DFT results

Task: estimate the PBEsol+DMFT at 600 K with a fixed double counting, paramagnetic result for tetragonal Nb₂MnB₂ in P4/mbm (double counting: fixed, kelvin: 600).
Answer: DMFT spectral gap in the paramagnetic state 0.0 eV, m*/m_DFT from DMFT 1.50, DMFT electronic specific heat coefficient per formula unit 14.7 mJ/(mol K²), largest long-lived local moment of the paramagnet along a single axis from dynamical mean-field theory 0.60 μ_B and largest equal-time local moment along one axis in DMFT 1.98 μ_B

Q: What does r2SCAN+DMFT at 600 K with a fixed double counting, paramagnetic give for Ti5Co8Rh2In5 in R-3m?
A: The DMFT spectral gap in the paramagnetic state is 0.0 eV, the largest equal-time local moment along one axis in DMFT is 1.57 μ_B and the largest long-lived local moment of the paramagnet along a single axis from dynamical mean-field theory is 0.53 μ_B.

Q: What does r2SCAN+DMFT at 600 K with U = 6.9 eV and a fixed double counting, paramagnetic give for monoclinic K₂Ba₃Fe₈Co₂As₁₀ in C2/m (u: 6.9, double counting: fixed, bands: r2scan, kelvin: 600)?
A: The DMFT spectral gap in the paramagnetic state is 0.0 eV, the largest long-lived local moment of the paramagnet along a single axis from dynamical mean-field theory is 1.00 μ_B and the largest equal-time local moment along one axis in DMFT is 2.12 μ_B.

Q: What does PBEsol+DMFT at 600 K with a fixed double counting, paramagnetic give for hexagonal LaCoPt₄ in P6/mmm (double counting: fixed, kelvin: 600)?
A: The DMFT spectral gap in the paramagnetic state is 0.0 eV, the m*/m_DFT from DMFT is 2.10, the DMFT electronic specific heat coefficient per formula unit is 29.8 mJ/(mol K²), the largest long-lived local moment of the paramagnet along a single axis from dynamical mean-field theory is 1.10 μ_B and the largest equal-time local moment along one axis in DMFT is 1.67 μ_B.

Q: What does PBEsol+DMFT at 600 K with a fixed double counting, paramagnetic give for YNi9In2 in P4/mbm?
A: The DMFT spectral gap in the paramagnetic state is 0.0 eV, the m*/m_DFT from DMFT is 1.68, the DMFT electronic specific heat coefficient per formula unit is 53.1 mJ/(mol K²), the largest equal-time local moment along one axis in DMFT is 1.02 μ_B and the largest long-lived local moment of the paramagnet along a single axis from dynamical mean-field theory is 0.20 μ_B.

Task: estimate the r2SCAN+DMFT at 600 K with a fixed double counting, paramagnetic result for tetragonal HfNbFe₃Rh in P4mm.
Answer: DMFT spectral gap in the paramagnetic state 0.0 eV, largest equal-time local moment along one axis in DMFT 2.54 μ_B and largest long-lived local moment of the paramagnet along a single axis from dynamical mean-field theory 2.18 μ_B

Q: What does r2SCAN+DMFT at 600 K with a fixed double counting, paramagnetic give for tetragonal CoRhBi in I4̄m2 (double counting: fixed, bands: r2scan, kelvin: 600)?
A: The DMFT spectral gap in the paramagnetic state is 0.0 eV, the largest long-lived local moment of the paramagnet along a single axis from dynamical mean-field theory is 1.38 μ_B and the largest equal-time local moment along one axis in DMFT is 1.79 μ_B.

Q: What does PBEsol+DMFT at 600 K with a fixed double counting, paramagnetic give for Fe3Ga4Ge3 in Im-3m (double counting: fixed, bands: pbesol, kelvin: 600)?
A: The DMFT spectral gap in the paramagnetic state is 0.0 eV, the m*/m_DFT from DMFT is 2.16, the DMFT electronic specific heat coefficient per formula unit is 75.9 mJ/(mol K²), the largest long-lived local moment of the paramagnet along a single axis from dynamical mean-field theory is 0.89 μ_B and the largest equal-time local moment along one axis in DMFT is 1.86 μ_B.

Task: estimate the PBEsol+DMFT at 600 K with a fixed double counting, paramagnetic result for trigonal V₉InSn₂ in P3̄c1 (double counting: fixed, bands: pbesol, kelvin: 600).
Answer: DMFT spectral gap in the paramagnetic state 0.0 eV, m*/m_DFT from DMFT 1.39, DMFT electronic specific heat coefficient per formula unit 59.6 mJ/(mol K²), largest long-lived local moment of the paramagnet along a single axis from dynamical mean-field theory 0.41 μ_B and largest equal-time local moment along one axis in DMFT 1.95 μ_B

Q: What does PBEsol+DMFT at 600 K with a fixed double counting, paramagnetic give for cubic TiV₂In in Fm3̄m (double counting: fixed, bands: pbesol, kelvin: 600)?
A: The DMFT spectral gap in the paramagnetic state is 0.0 eV, the m*/m_DFT from DMFT is 2.35, the DMFT electronic specific heat coefficient per formula unit is 36.8 mJ/(mol K²), the largest long-lived local moment of the paramagnet along a single axis from dynamical mean-field theory is 1.60 μ_B and the largest equal-time local moment along one axis in DMFT is 2.50 μ_B.

Q: What does r2SCAN+DMFT at 600 K with a fixed double counting, paramagnetic give for tetragonal MgNiPd₂ in P4/mmm (double counting: fixed, bands: r2scan, kelvin: 600)?
A: The DMFT spectral gap in the paramagnetic state is 0.0 eV, the largest long-lived local moment of the paramagnet along a single axis from dynamical mean-field theory is 0.41 μ_B and the largest equal-time local moment along one axis in DMFT is 0.99 μ_B.

Task: estimate the PBEsol+DMFT at 600 K with a fixed double counting, paramagnetic result for orthorhombic CrFeP₂ in Pmn2₁ (double counting: fixed, bands: pbesol, kelvin: 600).
Answer: DMFT spectral gap in the paramagnetic state 0.0 eV, m*/m_DFT from DMFT 2.11, DMFT electronic specific heat coefficient per formula unit 28.8 mJ/(mol K²), largest long-lived local moment of the paramagnet along a single axis from dynamical mean-field theory 1.10 μ_B and largest equal-time local moment along one axis in DMFT 2.18 μ_B

Q: What does r2SCAN+DMFT at 600 K with a fixed double counting, paramagnetic give for trigonal Co₂Si₃ in P3̄m1 (double counting: fixed, bands: r2scan, kelvin: 600)?
A: The DMFT spectral gap in the paramagnetic state is 0.0 eV, the m*/m_DFT from DMFT is 1.17, the DMFT electronic specific heat coefficient per formula unit is 3.9 mJ/(mol K²), the largest long-lived local moment of the paramagnet along a single axis from dynamical mean-field theory is 0.04 μ_B and the largest equal-time local moment along one axis in DMFT is 1.25 μ_B.

Task: estimate the r2SCAN+DMFT at 600 K with a fixed double counting, paramagnetic result for tetragonal HfFe₄Al₈ in I4/mmm (double counting: fixed, bands: r2scan, kelvin: 600).
Answer: DMFT spectral gap in the paramagnetic state 0.0 eV, largest long-lived local moment of the paramagnet along a single axis from dynamical mean-field theory 0.84 μ_B and largest equal-time local moment along one axis in DMFT 1.82 μ_B

Q: What does r2SCAN+DMFT at 600 K with a fixed double counting, paramagnetic give for Nb4Fe2Ge in P6/mmm (double counting: fixed, bands: r2scan, kelvin: 600)?
A: The DMFT spectral gap in the paramagnetic state is 0.0 eV, the m*/m_DFT from DMFT is 1.30, the DMFT electronic specific heat coefficient per formula unit is 24.1 mJ/(mol K²), the largest long-lived local moment of the paramagnet along a single axis from dynamical mean-field theory is 0.40 μ_B and the largest equal-time local moment along one axis in DMFT is 1.84 μ_B.

Q: What does PBEsol+DMFT at 600 K with a fixed double counting, paramagnetic give for orthorhombic K₂NiP in Cmcm (double counting: fixed, kelvin: 600)?
A: The DMFT spectral gap in the paramagnetic state is 0.7 eV, the largest long-lived local moment of the paramagnet along a single axis from dynamical mean-field theory is 0.95 μ_B and the largest equal-time local moment along one axis in DMFT is 1.07 μ_B.

Task: estimate the PBEsol+DMFT at 600 K with a fixed double counting, paramagnetic result for orthorhombic V₂Fe₄Si₅ in Ibam (double counting: fixed, kelvin: 600).
Answer: DMFT spectral gap in the paramagnetic state 0.0 eV, m*/m_DFT from DMFT 1.80, DMFT electronic specific heat coefficient per formula unit 57.3 mJ/(mol K²), largest long-lived local moment of the paramagnet along a single axis from dynamical mean-field theory 0.70 μ_B and largest equal-time local moment along one axis in DMFT 1.89 μ_B

Q: What does PBEsol+DMFT at 600 K with a fixed double counting, paramagnetic give for rhombohedral Ti₆GaC in R3̄?
A: The DMFT spectral gap in the paramagnetic state is 0.0 eV, the m*/m_DFT from DMFT is 1.21, the DMFT electronic specific heat coefficient per formula unit is 25.5 mJ/(mol K²), the largest equal-time local moment along one axis in DMFT is 1.64 μ_B and the largest long-lived local moment of the paramagnet along a single axis from dynamical mean-field theory is 0.16 μ_B.

Q: What does PBEsol+DMFT at 600 K with a fixed double counting, paramagnetic give for orthorhombic Ni₂Pd₃Au in Amm2 (double counting: fixed, kelvin: 600)?
A: The DMFT spectral gap in the paramagnetic state is 0.0 eV, the m*/m_DFT from DMFT is 2.20, the DMFT electronic specific heat coefficient per formula unit is 69.8 mJ/(mol K²), the largest long-lived local moment of the paramagnet along a single axis from dynamical mean-field theory is 0.70 μ_B and the largest equal-time local moment along one axis in DMFT is 1.07 μ_B.

Q: What does r2SCAN+DMFT at 600 K, paramagnetic give for orthorhombic TiVN₂ in Pmmn?
A: The DMFT spectral gap in the paramagnetic state is 0.0 eV.

Task: estimate the r2SCAN+DMFT at 1200 K, paramagnetic result for triclinic Al₃TiO₆ in P1 (double counting: following, bands: r2scan, kelvin: 1200).
Answer: DMFT spectral gap in the paramagnetic state 2.1 eV, largest long-lived local moment of the paramagnet along a single axis from dynamical mean-field theory 0.98 μ_B and largest equal-time local moment along one axis in DMFT 1.30 μ_B

Task: estimate the r2SCAN+DMFT at 600 K with a fixed double counting, paramagnetic result for hexagonal Ta₆Co₆Si in P6₃/mmc.
Answer: DMFT spectral gap in the paramagnetic state 0.0 eV, m*/m_DFT from DMFT 1.20, DMFT electronic specific heat coefficient per formula unit 25.9 mJ/(mol K²), largest equal-time local moment along one axis in DMFT 1.41 μ_B and largest long-lived local moment of the paramagnet along a single axis from dynamical mean-field theory 0.10 μ_B

Q: What does PBEsol+DMFT at 600 K with a fixed double counting, paramagnetic give for tetragonal La₂RuZn₄ in P4/nmm?
A: The DMFT spectral gap in the paramagnetic state is 0.0 eV, the m*/m_DFT from DMFT is 1.00, the DMFT electronic specific heat coefficient per formula unit is 5.0 mJ/(mol K²), the largest equal-time local moment along one axis in DMFT is 1.43 μ_B and the largest long-lived local moment of the paramagnet along a single axis from dynamical mean-field theory is 0.10 μ_B.

Task: estimate the PBEsol+DMFT at 600 K with a fixed double counting, paramagnetic result for tetragonal ScCrSi in P4/nmm (double counting: fixed, bands: pbesol, kelvin: 600).
Answer: DMFT spectral gap in the paramagnetic state 0.0 eV, long-lived local magnetic moment (DMFT) 2.55 μ_B and instantaneous local moment (DFT+DMFT) 3.1 μ_B

Task: estimate the r2SCAN+DMFT at 600 K with a fixed double counting, paramagnetic result for tetragonal MgCrSi in P4/nmm (double counting: fixed, bands: r2scan, kelvin: 600).
Answer: DMFT spectral gap in the paramagnetic state 0.0 eV, largest long-lived local moment of the paramagnet along a single axis from dynamical mean-field theory 0.68 μ_B and largest equal-time local moment along one axis in DMFT 2.01 μ_B

Q: What does r2SCAN+DMFT at 600 K with a fixed double counting, paramagnetic give for orthorhombic CoPd₂Se₂ in Ibam (double counting: fixed, bands: r2scan, kelvin: 600)?
A: The DMFT spectral gap in the paramagnetic state is 0.0 eV, the m*/m_DFT from DMFT is 1.29, the DMFT electronic specific heat coefficient per formula unit is 7.9 mJ/(mol K²), the largest long-lived local moment of the paramagnet along a single axis from dynamical mean-field theory is 0.23 μ_B and the largest equal-time local moment along one axis in DMFT is 1.47 μ_B.

Q: What does PBEsol+DMFT at 600 K with a fixed double counting, paramagnetic give for hexagonal Sc₂VFe₃ in P6₃/mmc (double counting: fixed, bands: pbesol, kelvin: 600)?
A: The DMFT spectral gap in the paramagnetic state is 0.0 eV, the m*/m_DFT from DMFT is 1.89, the DMFT electronic specific heat coefficient per formula unit is 55.1 mJ/(mol K²), the largest long-lived local moment of the paramagnet along a single axis from dynamical mean-field theory is 0.78 μ_B and the largest equal-time local moment along one axis in DMFT is 1.99 μ_B.

Q: What does PBEsol+DMFT at 600 K with a fixed double counting, paramagnetic give for tetragonal BaCo₈RuSi₄ in I4/mcm (double counting: fixed, bands: pbesol, kelvin: 600)?
A: The DMFT spectral gap in the paramagnetic state is 0.0 eV, the m*/m_DFT from DMFT is 1.77, the DMFT electronic specific heat coefficient per formula unit is 104.0 mJ/(mol K²), the largest long-lived local moment of the paramagnet along a single axis from dynamical mean-field theory is 0.56 μ_B and the largest equal-time local moment along one axis in DMFT is 1.52 μ_B.

Q: What does r2SCAN+DMFT at 600 K with a fixed double counting, paramagnetic give for orthorhombic FeNi₂Ge₂As in Pnma (double counting: fixed, bands: r2scan, kelvin: 600)?
A: The DMFT spectral gap in the paramagnetic state is 0.0 eV, the largest long-lived local moment of the paramagnet along a single axis from dynamical mean-field theory is 0.53 μ_B and the largest equal-time local moment along one axis in DMFT is 1.74 μ_B.

Q: What does r2SCAN+DMFT at 600 K with a fixed double counting, paramagnetic give for tetragonal SrSc₄Pd₅ in P4/mmm?
A: The DMFT spectral gap in the paramagnetic state is 0.0 eV, the m*/m_DFT from DMFT is 1.00, the largest equal-time local moment along one axis in DMFT is 0.71 μ_B and the largest long-lived local moment of the paramagnet along a single axis from dynamical mean-field theory is 0.00 μ_B.

Task: estimate the PBEsol+DMFT at 600 K with U = 4.1 eV and a fixed double counting, paramagnetic result for rhombohedral Hf₂Ti₅ in R3̄m (u: 4.1, double counting: fixed, bands: pbesol, kelvin: 600).
Answer: DMFT spectral gap in the paramagnetic state 0.0 eV, m*/m_DFT from DMFT 1.21, DMFT electronic specific heat coefficient per formula unit 18.1 mJ/(mol K²), largest long-lived local moment of the paramagnet along a single axis from dynamical mean-field theory 0.29 μ_B and largest equal-time local moment along one axis in DMFT 1.71 μ_B

Task: estimate the PBEsol+DMFT at 600 K with a fixed double counting, paramagnetic result for Fe2PdSe3 in Cmme (double counting: fixed, kelvin: 600).
Answer: DMFT spectral gap in the paramagnetic state 0.0 eV, m*/m_DFT from DMFT 2.07, DMFT electronic specific heat coefficient per formula unit 19.7 mJ/(mol K²), long-lived local magnetic moment (DMFT) 1.50 μ_B and instantaneous local moment (DFT+DMFT) 2.34 μ_B